DFT results

Compound	Space group	Case	Method	Remark	Result
WTiSi4	Amm2	-	TPSS	-	density of electronic states g(E) within roughly 0.2 eV on either side of the Fermi level 0.558 states/eV per atom
V2CaNa2O7	I4/mmm	-	PBE+U	-	maximum site-projected spin moment 0.000 Bohr magnetons
TiSiO4	F-43m	+3.6% shear strain between [110] and [001]	PW91	doubtful: it includes the strain energy of another functional's geometry	energy difference ΔE with respect to the unstrained lattice 4.072 meV per atom
CrNaO2	C2/m	under uniaxial strain of -1.5% in the [001] direction	DFT-PBEsol	-	electron effective mass m* 1.62 m0